Calculated properties

[HSE] calcium magnesium telluride (CaMg4Te5) in C2/m: theoretical band-gap energy = 1.56 eV
[r²SCAN+U] MnGeSiO6 in Pmn2_1: theoretical band-gap energy = 1.52 eV
[HSE] ordered Sn0.5Ge0.5Te in Pm: theoretical band-gap energy = 0.25 eV
[r²SCAN] intermetallic NdZr3Ta2 in C2/m (remark: 4f levels left out): theoretical band-gap energy = 0.00 eV
[HSE] Cs4H2Te in Cmmm: theoretical band-gap energy = 2.87 eV
[r²SCAN] zinc iron sulfide (ZnFe2S4) in Ama2: theoretical band-gap energy = 0.43 eV
[r²SCAN] TiMnCo4Ge2 in P4/mmm: theoretical band-gap energy = 0.00 eV
[DD-r²SCANH with spin-orbit coupling] bismuth orthoniobate in Cc: theoretical band-gap energy = 4.61 eV [lab value: BiNbO4 (phase not stated): band gap = 2.6 eV]
[r²SCAN+rVV10] CsPbBSe3 in Pnma, without spin polarization: theoretical band-gap energy = 2.01 eV
[HSE] niobium bismuth antimonide (Nb6BiSb) in Fmmm: theoretical band-gap energy = 0.00 eV
[r²SCAN] V2HF3 in Amm2: theoretical band-gap energy = 1.95 eV
[HSE] Na2RuSbO6 in R-3: theoretical band-gap energy = 2.37 eV
[r²SCAN] technetium(VI) oxide in P6/mmm: theoretical band-gap energy = 0.00 eV
[r²SCAN] barium zirconium niobium selenide (BaZrNbSe5) in P-1: theoretical band-gap energy = 0.11 eV
[r²SCAN] GaGe3N5 in P-6: theoretical band-gap energy = 1.77 eV
[HSE] ruthenium silicide (Ru3Si) in P4/mmm: theoretical band-gap energy = 0.00 eV